DFT results

formula  space group  theory  result
Y-Cu-Zn compound YCu$_{8}$Zn$_{4}$  I4/mmm, no. 139  r2SCAN  permittivity at 633 nm (ε1) -17; permittivity at 633 nm (ε2) 11
Y2RhZn16  R3m  r2SCAN  interband ε2 (3 eV) 15; interband ε2 (5 eV) 7.7